Q: What does PBEsol give for Ca2ScBiO6 in No. 148?
A: The density is 5.440 g/cm3, the mean nearest-neighbour (NN) spacing is 2.133 Å, the cell parameter a is 5.679 Å, the cell parameter along the c axis is 14.10 Å and the mean bond length between the Ca site and its 12 nearest neighbours is 2.870 Å.

Q: What does r²SCAN give for TiTaIr2 in No. 6?
A: The density of states N(E) averaged over approximately E_F ± 0.2 eV is 0.610 states/eV per atom, the average electron speed at the Fermi level is 3.726 10⁵ m/s, the Drude ħω_p (rms average over x, y and z) is 4.235 eV and the orientationally averaged ρλ figure of merit is 13.05 10⁻¹⁶ Ω m².

Task: estimate the r²SCAN result for MoPd2 in No. 71.
Answer: cell volume per atom 14.9 A^3/atom

Q: What does PBEsol give for Ta3NbAs2P2 in Cm?
A: The cell volume per atom is 16.3 A^3/atom.

Task: estimate the HSE06 result for MoSi in No. 221.
Answer: E_f -0.02 eV/atom

Q: What does optB88-vdW give for Sr3As2 (strontium arsenide) in No. 164 (remark: doubtful: it relaxed to a cell whose proportions differ from the given one's by over 8%)?
A: The cell volume per atom is 33.7 A^3/atom.

Q: What does HSE06 give for YbWO4 in Cmmm?
A: The calculated band gap E_g is 0.00 eV.

Task: estimate the PBEsol+DMFT result for NaRh3B in No. 191.
Answer: calculated band gap E_g 0.00 eV

Q: What does r²SCAN+rVV10 give for 1T-manganese diselenide?
A: The cell parameter a is 3.572 Å, the cell parameter along the c axis is 5.664 Å, the density is 5.648 g/cm3, the mean nearest-neighbour (NN) spacing is 2.486 Å, the shortest Se–neighbor distance in the first coordination shell is 2.486 Å and the d_max from Se to its first coordination shell is 2.486 Å.

Q: What does r²SCAN give for TiCuZnGa in Pmmm (on the lattice of TiAuZnGa)?
A: The electron-phonon coupling constant λ is 0.610 and the electronic mean free path ℓ at room temperature is 3.796 nm.

Task: estimate the HSE06+D3 result for ZrS2 (zirconium disulfide) in No. 186 (+1.2% uniaxial strain along [0001]).
Answer: calculated smallest direct gap 2.576 eV, E(ε) − E(0) 0.086 meV/atom and applied uniaxial stress (σ > 0 for tension) 0.230 GPa

Task: estimate the PET-OMat-S (machine-learned potential) result for ordered InP0.25As0.75 in No. 38.
Answer: E_f -0.23 eV/atom

Q: What does r²SCAN+SOC give for Ba2YO4 in No. 139?
A: The cell volume per atom is 18.4 A^3/atom.

Task: estimate the r²SCAN result for Li3PSe4 (lithium tetraselenophosphate) in No. 121.
Answer: cell volume per atom 23.0 A^3/atom

Q: What does LDA give for Zr4Se3S5 in Cm?
A: The harmonic average of the effective mass of holes over crystal directions is 0.269 m_0.

Q: What does r²SCAN give for Rb2AuF in No. 63?
A: The cell volume per atom is 30.1 A^3/atom.

Task: estimate the PET-OMat-S+D3(BJ) (machine-learned potential) result for RbMg4P2As in No. 123 (+3.6% uniaxial strain along [100]).
Answer: lowest optical-branch frequency at the BZ center (negative for an imaginary mode) 42.22 cm-1

Task: estimate the MS2 result for Al2CO (aluminum monoxycarbide) in No. 115 (remark: doubtful: it includes the strain energy of another functional's geometry).
Answer: E_f -1.30 eV/atom

Task: estimate the PBEsol result for In2GaAl2Sb5 in R3m.
Answer: cell volume per atom 31.2 A^3/atom

Q: What does optPBE-vdW give for CuAu-ordered Ga0.5Al0.5As in No. 115 (-2.25% biaxial strain in the (100) plane)?
A: The cell volume per atom is 23.1 A^3/atom.

Q: What does r²SCAN give for TiRuIr6 in P4/mmm?
A: The E_f is -0.37 eV/atom.

Task: estimate the PBEsol result for Ag10PtAu in No. 69 (+3% biaxial strain in the (100) plane).
Answer: density of states N(E) averaged over approximately E_F ± 0.4 eV 0.286 states/eV per atom and direction-averaged in-plane stress σ_ip (positive for tension) 5.567 GPa

Q: What does HSE06 give for LaInGe2 in No. 164?
A: The bulk modulus K is 63 GPa.

Task: estimate the PBEsol result for CdHg4S3Te2 in Cm.
Answer: cell volume per atom 28.6 A^3/atom